PBE0-D3(BJ)//ωB97X-D3(BJ) gives the gas-phase dissociative electron attachment e⁻ + Fe(CO)3(OH2) → Fe(CO)2(OH2)⁻ (as loosely held pieces) + CO (remark: not checked against measurements; a ground state's spin is unsure) a thermochemical threshold energy at 0 K of 0.83 eV. ωB97M-V//ωB97X-D3(BJ) predicts that the gas-phase dissociative ionization e⁻ + Ir(EtCp) → Ir⁺ + EtCp + 2 e⁻ (remark: not checked against measurements; includes a large, rough spin-orbit shift; a ground state's spin is unsure) has a thermochemical threshold energy at 0 K of 11.77 eV. r2SCAN-D4//ωB97X-D3(BJ) gives the gas-phase dissociative electron attachment e⁻ + ZnMe2(NCMe) → ZnMe(NCMe) + CH3⁻ (NCMe: acetonitrile) (remark: not checked against measurements) a thermochemical threshold energy at 0 K of 2.89 eV. PBE0-D3(BJ)//ωB97X-D3(BJ) predicts that the gas-phase dissociative ionization e⁻ + RhCp → Rh⁺ + Cp + 2 e⁻ (remark: not checked against measurements; an atom's spin-orbit lowering may be too small) has a thermochemical threshold energy at 0 K of 10.60 eV. CCSD(T)//ωB97X-D3(BJ) predicts that Br⁻ production by DEA to gas-phase RuOBr with RuO as the neutral fragment (remark: not checked against measurements; some of this molecule's thresholds have a large triples correction; a ground state's spin is unsure) has a thermochemical threshold energy at 0 K of -0.17 eV. PBE0-D3(BJ)//ωB97X-D3(BJ) gives dissociative electron ionisation of an isolated ScO(OH) molecule giving neutral Sc(OH), O⁺ and 2 outgoing electrons (remark: not checked against measurements) a thermochemical threshold energy at 0 K of 20.44 eV. B2GP-PLYP-D3(BJ)//ωB97X-D3(BJ) predicts that the gas-phase dissociative electron attachment e⁻ + Ta(NtBu)(NEtMe)3 → Ta(NEtMe)3 + NtBu⁻ (remark: not checked against measurements) has a thermochemical threshold energy at 0 K of 6.26 eV. PBE0-D3(BJ)//ωB97X-D3(BJ) gives the gas-phase dissociative ionization e⁻ + SnCl3(NCO) → SnCl3⁺ + NCO + 2 e⁻ (remark: not checked against measurements) a thermochemical threshold energy at 0 K of 12.10 eV. ωB97M-V//ωB97X-D3(BJ) gives the gas-phase dissociative electron attachment e⁻ + NHEt → MeCH=NH + H⁻ (parent molecule: ethylaminyl radical) (remark: not checked against measurements) a thermochemical threshold energy at 0 K of 0.35 eV. B2GP-PLYP-D3(BJ)//ωB97X-D3(BJ) gives the gas-phase dissociative electron attachment e⁻ + SiCl2(OMe) → SiCl(OMe)⁻ + Cl (remark: not checked against measurements) a thermochemical threshold energy at 0 K of 2.29 eV. r2SCAN-D4//ωB97X-D3(BJ) predicts that the gas-phase dissociative electron attachment e⁻ + InMe(nBu) → InMe + nBu⁻ (remark: not checked against measurements) has a thermochemical threshold energy at 0 K of 1.08 eV. r2SCAN-D4//ωB97X-D3(BJ) gives the InFBr⁺ + F + 2e⁻ channel in electron ionization of gaseous InF2Br (remark: not checked against measurements) a thermochemical threshold energy at 0 K of 12.78 eV. PBE0-D3(BJ)//ωB97X-D3(BJ) gives the reaction CF3NF2(g) + e⁻ → NF2CF2⁻(g, rearranged) + F(g) (parent molecule: pentafluoromethylamine) (remark: not checked against measurements) a thermochemical threshold energy at 0 K of 0.13 eV. r2SCAN-D4//ωB97X-D3(BJ) predicts that the gas-phase ion-pair formation e⁻ + Sn(OMe)3 → Sn(OMe)2⁻ + OCH3⁺ (rearranged) + e⁻ (remark: not checked against measurements) has a thermochemical threshold energy at 0 K of 7.91 eV. r2SCAN-D4//ωB97X-D3(BJ) gives dissociative attachment (e + SbI → Sb⁻ + I, gas phase) (remark: not checked against measurements) a thermochemical threshold energy at 0 K of 1.11 eV. ωB97M-V//ωB97X-D3(BJ) predicts that O⁻ production by DEA to gas-phase RuOF2 with RuF2 as the neutral fragment (remark: not checked against measurements; unsure, as CCSD(T) disagrees) has a thermochemical threshold energy at 0 K of 2.52 eV. CCSD(T)//ωB97X-D3(BJ) gives the gas-phase dissociative electron attachment e⁻ + CF3C≡CF → CF3CC + F⁻ (parent molecule: tetrafluoropropyne) (remark: not checked against measurements) a thermochemical threshold energy at 0 K of 2.25 eV. B2GP-PLYP-D3(BJ)//ωB97X-D3(BJ) gives the gas-phase ion-pair formation e⁻ + MgEtCl → MgEt⁺ + Cl⁻ + e⁻ (remark: not checked against measurements) a thermochemical threshold energy at 0 K of 7.70 eV. CCSD(T)//ωB97X-D3(BJ) predicts that the gas-phase dissociative electron attachment e⁻ + GeF(NH2) → Ge(NH2) + F⁻ (remark: not checked against measurements) has a thermochemical threshold energy at 0 K of 2.18 eV. CCSD(T)//ωB97X-D3(BJ) gives the gas-phase dissociative ionization e⁻ + Mg(NEtMe)(OH) → Mg(NEtMe)⁺ (rearranged) + OH + 2 e⁻ (remark: not checked against measurements) a thermochemical threshold energy at 0 K of 11.38 eV. r2SCAN-D4//ωB97X-D3(BJ) predicts that the gas-phase ion-pair formation e⁻ + Ga(vinyl) → Ga⁺ + C2H3⁻ + e⁻ (remark: not checked against measurements) has a thermochemical threshold energy at 0 K of 8.55 eV. PBE0-D3(BJ)//ωB97X-D3(BJ) gives the process SiI(g) + e⁻ → Si(g) + I⁺(g) + 2e⁻ (remark: not checked against measurements) a thermochemical threshold energy at 0 K of 13.50 eV. B2GP-PLYP-D3(BJ)//ωB97X-D3(BJ) predicts that the gas-phase ion-pair formation e⁻ + InMe3(py) → InMe3⁻ + pyridine⁺ + e⁻ (py: pyridine) (remark: not checked against measurements) has a thermochemical threshold energy at 0 K of 9.71 eV. PBE0-D3(BJ)//ωB97X-D3(BJ) predicts that the gas-phase dissociative ionization e⁻ + IrCp(C2Me2) → Ir(C2Me2) + Cp⁺ + 2 e⁻ (C2Me2: 2-butyne) (remark: not checked against measurements) has a thermochemical threshold energy at 0 K of 13.11 eV. ωB97M-V//ωB97X-D3(BJ) gives the gas-phase dissociative electron attachment e⁻ + MoCl4(OH) → MoCl4 + OH⁻ (remark: not checked against measurements) a thermochemical threshold energy at 0 K of 0.69 eV. CCSD(T)//ωB97X-D3(BJ) predicts that the gas-phase dissociative electron attachment e⁻ + GeH(SiH3) → Ge(SiH3) + H⁻ (remark: not checked against measurements) has a thermochemical threshold energy at 0 K of 2.18 eV. ωB97M-V//ωB97X-D3(BJ) predicts that electron ionization of gaseous SnH2(OH)2 with neutral loss of SnH2(OH) to leave OH⁺ and 2 free electrons (remark: not checked against measurements) has a thermochemical threshold energy at 0 K of 16.91 eV. r2SCAN-D4//ωB97X-D3(BJ) gives the gas-phase dissociative ionization e⁻ + Al(iPr)2 → Al(iPr)⁺ + iPr + 2 e⁻ (remark: not checked against measurements) a thermochemical threshold energy at 0 K of 8.52 eV. ωB97M-V//ωB97X-D3(BJ) predicts that the NH2⁻ + WF5 fragmentation channel in DEA to gaseous WF5(NH2) (remark: not checked against measurements) has a thermochemical threshold energy at 0 K of 2.56 eV. B2GP-PLYP-D3(BJ)//ωB97X-D3(BJ) predicts that I⁻ production by DEA to gas-phase RuI2 with RuI as the neutral fragment (remark: not checked against measurements) has a thermochemical threshold energy at 0 K of -0.19 eV. PBE0-D3(BJ)//ωB97X-D3(BJ) predicts that the gas-phase dissociative ionization e⁻ + Mg(OH)(OEt) → Mg(OH) + OEt⁺ (rearranged) + 2 e⁻ (remark: not checked against measurements) has a thermochemical threshold energy at 0 K of 10.14 eV. ωB97M-V//ωB97X-D3(BJ) gives the gas-phase dipolar dissociation e⁻ + CH3CF3 → CF3⁻ + CH3⁺ + e⁻ (parent molecule: 1,1,1-trifluoroethane) (remark: not checked against measurements) a thermochemical threshold energy at 0 K of 12.33 eV.